Calculated properties

[r2SCAN meta-GGA] monoclinic HfO2 (P21/c), vacancy–vacancy complex (V_O–V_O), on O bonded to 3 Hf at 2.08 Å on average and O bonded to 3 Hf at 2.08 Å on average, magnetization 1 μB per cell at charge +3 and 0 μB per cell at charge +2 (remark: the pair isn't bound at some charges; the host also self-traps holes; such energies were too low in their lab check): vertical optical emission energy, defect to valence band, charge +2 before capture = 1.70 eV, vertical photoionization energy for hole emission from charge state +3 = 3.51 eV
[HISS] β-Ga2O3, tin–vacancy complex (Sn_Ga–V_O), on the 6-fold O-coordinated Ga site (mean Ga–O 2.00 Å) and the 4-fold Ga-coordinated O site (mean O–Ga 2.01 Å), magnetic moment 1 μB in the +2 charge state and 0 μB in the +1 state, metastable configuration for charges +2 and +1 (remark: one charge is never the lowest (negative U); the pair isn't bound at some charges; the host also self-traps holes; such values missed their lab check): vertical optical emission energy, defect to valence band, charge +1 before capture = 1.74 eV, vertical photoionization energy for hole emission from charge state +2 = 4.54 eV
[HISS] AlAs, arsenic vacancy (V_As), M_tot = 0 μ_B at q = +3, M_tot = 1 μ_B at q = +2 (remark: one charge is never the lowest (negative U); such values missed their lab check): vertical optical emission energy, conduction band to defect, charge +3 before capture = 1.27 eV, vertical photoionization energy for electron emission from charge state +2 = 2.32 eV, vertical optical emission energy, defect to valence band, charge +2 before capture = 0.06 eV, vertical photoionization energy for hole emission from charge state +3 = 1.11 eV
[DD-r2SCAN] InP, silver-on-indium substitution (Ag_In), M_tot = 1 μ_B at q = -1, M_tot = 0 μ_B at q = -2 (remark: such values missed their lab check): vertical optical emission energy, conduction band to defect, charge -1 before capture = 0.65 eV, vertical photoionization energy for electron emission from charge state -2 = 0.89 eV, vertical optical emission energy, defect to valence band, charge -2 before capture = 0.59 eV, vertical photoionization energy for hole emission from charge state -1 = 0.83 eV
[HISS] hexagonal La2O3 (P-3m1), Cu on La's site, net spin 2 μB at charge +2 and 1 μB at charge +1 (remark: it has rearranged away from the named sites; the same atoms are lower as another defect; such values missed their lab check): vertical optical emission energy, conduction band to defect, charge +2 before capture = 3.58 eV
[DD-r2SCAN] MgO, titanium-on-magnesium substitution (Ti_Mg), M_tot = 0 μ_B at q = +2, M_tot = 1 μ_B at q = +1 (remark: such values missed their lab check): vertical optical emission energy, conduction band to defect, charge +2 before capture = 3.40 eV, vertical photoionization energy for electron emission from charge state +1 = 6.19 eV, vertical optical emission energy, defect to valence band, charge +1 before capture = 2.43 eV, vertical photoionization energy for hole emission from charge state +2 = 5.23 eV
[DD-r2SCAN] HfZrO4 (Pc), vacancy of O next to interstitial H, on the O site with 1 Hf + 2 Zr neighbours at a mean 2.11 Å, net spin 0 μB at charge +1 and 1 μB at charge 0 (remark: one charge is never the lowest (negative U); the host also self-traps holes; such values missed their lab check): vertical optical emission energy, defect to valence band, charge 0 before capture = 4.37 eV, vertical photoionization energy for hole emission from charge state +1 = 6.17 eV
[HSE06 hybrid DFT] baddeleyite (ZrO2), lead-on-zirconium substitution (Pb_Zr), M_tot = 1 μ_B at q = -1, M_tot = 0 μ_B at q = -2 (remark: one charge is never the lowest (negative U); such energies were too low in their lab check): vertical optical emission energy, conduction band to defect, charge -1 before capture = 1.40 eV, vertical photoionization energy for electron emission from charge state -2 = 3.40 eV
[DD-r2SCAN] bixbyite In2O3 (Ia-3), Ru on In's site, on the In site with 6 O neighbours at a mean 2.18 Å, net spin 2 μB at charge +1 and 1 μB at charge 0 (remark: the host also self-traps holes; such values missed their lab check): vertical optical emission energy, defect to valence band, charge 0 before capture = 2.17 eV
[HISS] Si, nitrogen–oxygen complex (N_Si–O_i), M_tot = 0 μ_B at q = +1, M_tot = 1 μ_B at q = 0 (remark: such values missed their lab check): vertical optical emission energy, conduction band to defect, charge +1 before capture = 0.25 eV, vertical photoionization energy for electron emission from charge state 0 = 1.34 eV, vertical optical emission energy, defect to valence band, charge 0 before capture = 0.08 eV, vertical photoionization energy for hole emission from charge state +1 = 1.17 eV
[DD-r2SCAN] ZnSe, zinc vacancy (V_Zn), μ_tot(q = 0) = 0 μB, μ_tot(q = -1) = 1 μB, q = -1 in a metastable atomic configuration (remark: such values missed their lab check): vertical optical emission energy, conduction band to defect, charge 0 before capture = 0.15 eV, vertical photoionization energy for hole emission from charge state 0 = 2.66 eV
[r2SCAN meta-GGA] α-Al2O3, yttrium–vacancy complex (Y_Al–V_O), M_tot = 1 μ_B at q = +1, M_tot = 0 μ_B at q = 0 (remark: such energies were too low in their lab check): vertical optical emission energy, conduction band to defect, charge +1 before capture = 2.16 eV, vertical photoionization energy for electron emission from charge state 0 = 4.97 eV, vertical optical emission energy, defect to valence band, charge 0 before capture = 2.18 eV, vertical photoionization energy for hole emission from charge state +1 = 4.99 eV